Computed values

Compound & Symmetry & Case & Theory & Remark & Result \\
\hline
Mg$_2$GaPN$_4$(010) surface & Pmn2$_1$ & top layer 2 Mg, then 2 N & r2SCAN & - & calculated gap at face 2.33 eV \\
Ni3Cu & P4/mmm & (100) surface, ending in half a plane of Ni over NiCu & r2SCAN & - & outer atoms move out from slab middle (Ni) -0.15 Å \\
HfSe2 & R-3m & - & HSE06 & - & calculated layer band gap 1.32 eV \\
magnesium tetraboride(101) surface & Pnma & top layer B, then Mg, from the bulk band edges & HSE06 & - & ionization potential 2.59 eV \\
CuSc$_{0.367}$In$_{0.633}$O$_2$ & R$\bar{3}$m & random-alloy phase & HSE06 & - & calculated band gap 2.39 eV \\
ordered Ga$_{0.5}$Al$_{0.5}$P(001) surface & P$\bar{4}$m2 & top layer a half layer of Ga, then P & r2SCAN & - & outer atoms move out from slab middle (Ga) -1.12 Å \\
Nb7P4 & C2/m & - & r2SCAN & - & energy of formation -0.97 eV per atom \\
Ba$_3$ZnON$_2$ & P4/mmm & substitutional manganese impurity at the zinc site & r²SCAN with HSE06 band edges & further charges may be stable & zero phonon line (hole capture at charge 0) 0.71 eV; relaxation energy (hole capture at charge 0) 0.33 eV; mean phonon energy (hole capture at charge 0) 29 meV; lower bound on the Huang Rhys factor (hole capture at charge 0) 11.4; classical barrier to nonradiative capture (hole capture at charge 0) 0.11 eV; emission peak if radiative (hole capture at charge 0) 0.38 eV \\